{"formula": "Li3H3I2ClBr3", "sg": "Cm", "case": "+1% biaxial strain in the (001) plane", "xc": "r²SCAN", "longest Br–neighbour distance in the first coordination sphere [Å]": 2.767, "out-of-plane strain normal to (001) [%]": -0.426}
{"formula": "ordered Ta0.5Nb0.5OBr2I", "sg": "Cm", "case": "+1.6% uniaxial strain along [001]", "xc": "r²SCAN+D3(BJ)", "longest Br–neighbour distance in the first coordination sphere [Å]": 2.446, "avg. transverse strain ε_T [%]": -0.329}
{"formula": "CsK2Br3", "sg": "Immm", "case": "at 2 GPa", "xc": "r²SCAN", "longest Br–neighbour distance in the first coordination sphere [Å]": 3.477, "relative change in volume ΔV/V_0 [%]": -10.31}
{"formula": "ordered AlSCl0.5Br0.5", "sg": "Cm", "case": "+1.2% biaxial strain in the (010) plane", "xc": "HSE06+D3", "longest Br–neighbour distance in the first coordination sphere [Å]": 2.242, "out-of-plane strain normal to (010) [%]": -0.143}
{"formula": "ordered Cs0.5K0.5BeBr3", "sg": "Cm", "case": "+0.75% biaxial strain in the (100) plane", "xc": "r²SCAN", "longest Br–neighbour distance in the first coordination sphere [Å]": 2.299, "out-of-plane strain normal to (100) [%]": -0.419}
{"formula": "Tl2HSeBr", "sg": "P21/m", "case": "+2.4% biaxial strain in the (001) plane", "xc": "r²SCAN", "longest Br–neighbour distance in the first coordination sphere [Å]": 3.203, "out-of-plane strain normal to (001) [%]": -2.413}
{"formula": "CaBiS2Br", "sg": "C2/m", "case": "+3% biaxial strain in the (010) plane", "xc": "r²SCAN", "longest Br–neighbour distance in the first coordination sphere [Å]": 2.863, "out-of-plane strain normal to (010) [%]": -1.188}